Calculated properties

- As1 B2 P1 (space group P3m1, No. 156), ε_biax = -1.2% in the (0001) plane: PET-OMat-S (machine-learned potential) energy relative to the unstrained cell 4.627 meV/atom, mean in-plane stress, positive in tension -4.925 GPa
- NaGaAsH (space group P63mc), on the lattice of NaGaPH: DFT-PBEsol median energy of the optical transitions 4.198 eV
- Mn2MoN (space group R3m), -2% biaxial strain in the (11-20) plane: CHGNet 0.3.0 (machine-learned potential) volume 11.0 Å³/atom
- MgCdCu3Al (space group P63mc): HSE12 density of states within about 0.4 eV of the Fermi level 0.148 states/eV per atom
- Ni3Au2AgPb2 (space group Amm2): DFT-PBEsol energy of formation 0.20 eV/atom
- H6 Pd1 Rb2 (space group Fm3̄m, No. 225), ε_biax = +1% in the (001) plane: PET-OMat-S+D3(BJ) (machine-learned potential) volume 16.7 Å³/atom
- CaHF (calcium hydride fluoride) (space group P4̄3m, No. 215): DFT-PBEsol median energy of the optical transitions 8.459 eV, energy relative to the F-43m order -6.704 meV/atom
- Al1 Co2 Cu1 (space group P4mm, No. 99): PET-OMat-S (machine-learned potential) elastic constant C44 130.4 GPa, Poisson's ratio (Hill average) 0.336, longitudinal speed of sound in a polycrystal 5.622 km/s, transverse speed of sound in a polycrystal 2.795 km/s, elastic Debye temperature 410.3 K